Q: What does r2SCAN+rVV10 give for NbRbCsCl$_6$ (P$\bar{3}$1c)?
A: The average Cs Bader charge is 0.89 e, the average Rb Bader charge is 0.89 e, the average Nb Bader charge is 2.22 e and the average Cl Bader charge is -0.67 e.

Q: What does DFT-r2SCAN give for Ca5Ga2 (Ibam)?
A: The average Ca Bader charge is 1.20 e and the average Ga Bader charge is -3.00 e.